crystal	symmetry	case	theory	remark	result
HfRh₄Ga₃	P4/mmm	-	DFT-HSE06	-	density of states within about 0.4 eV of the Fermi energy 0.267 states/eV per atom
La₂CuZn₄Al₃	P4̄m2	-	r2SCAN-L	-	density of states within about 0.4 eV of the Fermi energy 0.480 states/eV per atom
SrCaTe₄	P4/nbm	-	DFT-r2SCAN	-	calculated largest eigenvalue gap in the neighborhood of the Fermi level 0.419 eV; calculated energy gap between occupied and unoccupied states 0.419 eV
Mo₃S₂SeTe₃	Cm	substitutional indium on the molybdenum site (next to 1 S, 2 Se and 3 Te), 1 of 15 replaced	HSEsol	doubtful	calculated largest eigenvalue gap in the neighborhood of the Fermi level 0.736 eV; calculated energy gap between occupied and unoccupied states 0.736 eV
La₂NiS	Cmcm	-	rev-vdW-DF2	-	density of states within about 0.4 eV of the Fermi energy 0.733 states/eV per atom
FeAs₄(010) slab	C2/m	film thickness 11.2 Å	DFT-PBEsol	-	density of states within about 0.2 eV of the Fermi energy 0.558 states/eV per atom; degree of spin polarisation around E_F -51.00 %; largest atomic spin magnetic moment 1.573 Bohr magnetons
BaAgAsTe₃	P2₁/m	-	DFT-r2SCAN	-	cell length a 8.841 Å; lattice parameter b 4.442 Å; lattice constant c 10.04 Å; crystallographic density D_x 6.150 g/cm3; mean distance to the closest neighbouring atom 2.927 Å; β (conventional cell) 105.8 degrees
CaPd2InGa	-	(100) film, about 9 Å thick (on the ordered crystal's own axes), with Si for the outermost Ga	DFT-HSE06	-	density of states within about 0.2 eV of the Fermi energy 0.393 states/eV per atom
Ge₅Si₃C₂	Imm2	-	DFT-HSE06	-	calculated energy gap 0.00 eV
SnTe₃(001) slab	P4/nmm	film thickness 12.9 Å	MS-PBEl	-	work function Φ 4.85 eV
Mg₂AgGa₈	Cmmm	substitutional aluminum on the gallium site (site 3 of 3), 1 of 24 replaced	DFT-r2SCAN	-	energy of substitution 0.04 eV
WMoIrAg	-	(001)-oriented film, film thickness ~10 Å, plane indexed on the ordered lattice, Ru replacing the outermost Mo atoms	DFT-PBEsol	-	density of states within about 0.2 eV of the Fermi energy 1.150 states/eV per atom
In₄Ga₄Al₄P₁₁N	Fmm2	-	PET-OMat-S (machine-learned potential)	-	bulk modulus B 75 GPa
DyHg	Pm-3m	(110) surface, 7.8 Å film	DFT-PBEsol	-	density of states within about 0.2 eV of the Fermi energy 4.161 states/eV per atom; degree of spin polarisation around E_F -77.56 %; largest atomic spin magnetic moment 4.584 Bohr magnetons
Mg2Cd3STe4	Cm	Be substituting for Mg, 1 in 6	DFT-HSE06	-	calculated largest eigenvalue gap in the neighborhood of the Fermi level 1.765 eV; calculated energy gap between occupied and unoccupied states 1.765 eV
MgSnP	-	(10-11) film, about 8 Å thick (on the ordered crystal's own axes)	DFT (LDA)	-	work function Φ 4.37 eV
Sn₂Ge₃	C2/m	neutral vacant germanium site (site 1 of 3), 30-atom simulation cell	DFT-PBEsol	-	mean outward displacement of first-shell atoms from the defect site -0.575 Å; maximum atomic displacement in the host lattice 2.094 Å
Cu₄GaTe₅	Cm	neutral gallium antisite on the copper site (site 1 of 4), 30-atom cell, μ_i = μ_i(pure element)	r2SCAN+SOC	doubtful: it includes the strain energy of another functional's geometry	energy of formation -0.79 eV
Cs₂Ca₂PAs	P4mm	-	SevenNet-l3i5 (machine-learned potential)	-	enthalpy of formation -0.83 eV/atom
C15 TiCr₂	-	substitutional silicon on the chromium site, 1 of 16 replaced	DFT (LDA)	doubtful: it includes the strain energy of another functional's geometry	energy of substitution -1.35 eV
Cd₂ZnS₃(101̄0) slab	P6₃mc	film thickness 10.4 Å	HSE12	-	ionization energy 6.67 eV
LaCu2GeSi	I4mm	In substituting for Si, 1 in 5	DFT-HSE06	-	density of states within about 0.4 eV of the Fermi energy 0.259 states/eV per atom
Cs₂RbGaF₆	Fm3̄m	substitutional oxygen on the fluorine site, 1 of 18 replaced	DFT-HSE06	-	calculated largest eigenvalue gap in the neighborhood of the Fermi level 5.065 eV; calculated energy gap between occupied and unoccupied states 0.000 eV; net magnetic moment of the simulation cell (spin only) 1 Bohr magnetons; largest atomic spin magnetic moment 0.898 Bohr magnetons
Li₂TlAsSe₄	I4̄2m	-	DFT (LDA)	-	atomic volume 23.4 Å³ per atom